Calculated properties

Co2FeO4 (iron cobaltite) (Imma, no. 74)
functional: a test of r2SCAN's magnetic order (no splitting calculated)
remark: not an altermagnet
average altermagnetic splitting ⟨ΔE⟩ from HSE06: 0.000 eV

Cu3SiO4 (I-42m, no. 121)
functional: a test of r2SCAN+U's magnetic order (no splitting calculated)
remark: not an altermagnet
average altermagnetic splitting ⟨ΔE⟩ from HSE06: 0.000 eV

CsNiInF6 (Imma, no. 74)
functional: a study of an altermagnet's splitting in HSE06 (with r2SCAN+U's k-mesh correction)
remark: from a coarse k-mesh
average altermagnetic splitting ⟨ΔE⟩ from HSE06: 0.006 eV

TlPdF6 (P2_1/c, no. 14)
functional: a test of r2SCAN+U's magnetic order (no splitting calculated)
remark: not an altermagnet
average altermagnetic splitting ⟨ΔE⟩ from HSE06: 0.000 eV

Ba4Mn3O10 (Cmce, no. 64)
functional: hybrid DFT (HSE06)
average altermagnetic splitting ⟨ΔE⟩ from HSE06: 0.007 eV

Eu2OsH6 (Fm-3m)
functional: a test of r2SCAN's magnetic order (no splitting calculated)
remark: not an altermagnet
average altermagnetic splitting ⟨ΔE⟩ from HSE06: 0.000 eV

MgMoO3 (Pnma, no. 62)
functional: a study of an altermagnet's splitting in HSE06 (with r2SCAN+U's k-mesh correction)
remark: from a coarse k-mesh
average altermagnetic splitting ⟨ΔE⟩ from HSE06: 0.008 eV

Na4CrO5 (I4, no. 79)
functional: a test of r2SCAN+U's magnetic order (no splitting calculated)
remark: not an altermagnet
average altermagnetic splitting ⟨ΔE⟩ from HSE06: 0.000 eV